Simulation summary

monoclinic ordered Al₁.₅Ga₀.₅O₃ in Pc by HSE → energy of mixing from Ga2O3 and Al2O3 in the Pbcn structure 3.232 meV/atom